First-principles data

With RPBE//rev-vdW-DF2, we obtain for the dissociation of adsorbed MoO2F into adsorbed MoO2 and F on O-precovered Mo(110) (10.7 O atoms per nm²) (surface cell area 1.12 nm²) (remark: the layer rearranges into a higher form than its reference, and a lower one may exist; the layer has a lower arrangement that the search missed; the barrier may be too high, as the path starts above the reactants' lowest state; the surface itself rearranges) an energy barrier for the surface reaction from the adsorbed initial state of 2.58 eV and a reverse barrier referenced to the products adsorbed separately of 1.55 eV.
Calculations on the reaction Ru(C2H5)(Cp)* → Ru(C2H5)* + (Cp)* on Ru(10-11) with RPBE//rev-vdW-DF2 (remark: the barrier may be far too high, as the path may not begin at the reactant's lowest pose) yield an energy barrier for the surface reaction from the adsorbed initial state of 0.54 eV.
With r²SCAN+rVV10//rev-vdW-DF2, we obtain for the reaction IrO(Me-amd)* → Ir(Me-amd)* + O* on Ir(111) (Me-amd: N,N'-dimethylacetamidinate) (remark: the same calculation in rev-vdW-DF2 missed its lab check; the barrier may be far too high, as the path may not begin at the reactant's lowest pose) an energy barrier for the surface reaction from the adsorbed initial state of 1.22 eV.
Calculations on SiClI2* → SiClI* + I* on the Si/Ti-terminated C54-TiSi2(131) surface (lattice parameters a < b < c) with optB88-vdW//rev-vdW-DF2 (remark: the same calculation in rev-vdW-DF2 missed its lab check) yield an energy barrier for the surface reaction from the adsorbed initial state of 0.02 eV.
Calculations on cleavage of fluorine from surface-bound TaF5, with TaF4 and F both staying adsorbed, on TaSi2(10-12) terminated by silicon with optB88-vdW//rev-vdW-DF2 (remark: the same calculation in rev-vdW-DF2 missed its lab check; the barrier may be too low, as DFT didn't follow the whole path) yield an energy barrier for the surface reaction from the adsorbed initial state of 0.45 eV and an Ea,app (from the gas-phase reactant) of -0.41 eV.
Calculations on CH3C(C)(CH3)NH2* → CH3C(C)(CH2)NH2* + H* on Co(0001) with r²SCAN+rVV10//rev-vdW-DF2 (remark: the same calculation in rev-vdW-DF2 missed its lab check; the barrier may be too low, as DFT didn't follow the whole path) yield an energy barrier for the surface reaction from the adsorbed initial state of 1.27 eV.
Calculations on CH3CHOH* → CH2CHOH* + H* on Rh(111) with r²SCAN+rVV10//rev-vdW-DF2 (remark: the same calculation in rev-vdW-DF2 missed its lab check; the slab's lower magnetic state isn't used) yield an energy barrier for the surface reaction from the adsorbed initial state of 0.49 eV.
Calculations on the elementary step CHCCHCC* → CCCHCC* + H* at the Al/Rh-terminated (110) surface of RhAl with rev-vdW-DF2 (remark: this method missed its lab check) yield an energy barrier for the surface reaction from the adsorbed initial state of 1.04 eV.
With RPBE//rev-vdW-DF2, we obtain for the surface reaction Mo(OH)Cl4(a) → MoOCl4(a) + H(a) on the Si termination of hexagonal MoSi2(10-11) (remark: the surface itself rearranges) an energy barrier for the surface reaction from the adsorbed initial state of 0.88 eV.
With rev-vdW-DF2, we obtain for bond scission in MoO(NH)* to give MoO* and NH* on a β-Mo2N(001) slab terminated by Mo and N atoms (remark: this method missed its lab check) an energy barrier for the surface reaction from the adsorbed initial state of 1.75 eV.
With r²SCAN+rVV10//rev-vdW-DF2, we obtain for Si3H8* → SiH3SiH2SiH2* + H* on Si-terminated CoSi2(111) with 16.1 Si/nm² preadsorbed (surface cell area 1.12 nm²) (remark: the same calculation in rev-vdW-DF2 missed its lab check on clean surfaces' barriers) an energy barrier for the surface reaction from the adsorbed initial state of 0.50 eV, a reverse barrier referenced to the products adsorbed separately of 1.66 eV and an Ea,app (from the gas-phase reactant) of 0.02 eV.
Calculations on the reaction Zn(iPr-amd)(C2H5)* → Zn(C2H5)* + iPr-amd* on Cu(111) (iPr-amd: N,N'-diisopropylacetamidinate) with rev-vdW-DF2 (remark: this method missed its lab check; the top lies below the separated reactants or products) yield an energy barrier for the surface reaction from the adsorbed initial state of -0.05 eV and an Ea,app (from the gas-phase reactant) of -1.53 eV.
Calculations on the elementary step COOH* → CO2* + H* at the Al/Co-terminated (110) surface of CoAl with RPBE//rev-vdW-DF2 yield an energy barrier for the surface reaction from the adsorbed initial state of 1.03 eV.
With optB88-vdW//rev-vdW-DF2, we obtain for CHCHCH_ads → CHCHC_ads + H_ads on silicon-terminated tetragonal WSi2(112) (remark: the same calculation in rev-vdW-DF2 missed its lab check) an energy barrier for the surface reaction from the adsorbed initial state of 0.83 eV.
Calculations on the reaction IrF* → Ir* + F* on Al/Ir-terminated IrAl(110) with r²SCAN+rVV10//rev-vdW-DF2 (remark: the same calculation in rev-vdW-DF2 missed its lab check) yield an energy barrier for the surface reaction from the adsorbed initial state of 1.05 eV.
Calculations on cleavage of hydrogen from surface-bound C2H6, with C2H5 and H both staying adsorbed, on Al3Ta(110) terminated by aluminum with optB88-vdW//rev-vdW-DF2 (remark: the same calculation in rev-vdW-DF2 missed its lab check) yield an energy barrier for the surface reaction from the adsorbed initial state of 1.64 eV and an Ea,app (from the gas-phase reactant) of 1.39 eV.
Calculations on Al(N(CH3)2)2(ad) → Al(N(CH3)2)(ad) + N(CH3)2(ad) on Al3Sc(111) (Al/Sc-terminated) with optB88-vdW//rev-vdW-DF2 (remark: the same calculation in rev-vdW-DF2 missed its lab check) yield an energy barrier for the surface reaction from the adsorbed initial state of 0.74 eV.
With r²SCAN+rVV10//rev-vdW-DF2, we obtain for the reaction Ti(N(CH3)2)2Cl2* → Ti(CH3NCH2)(N(CH3)2)Cl2* + H* on Al-terminated Al3Ti(110) (remark: the same calculation in rev-vdW-DF2 missed its lab check) an energy barrier for the surface reaction from the adsorbed initial state of 1.68 eV and an Ea,app (from the gas-phase reactant) of -0.63 eV.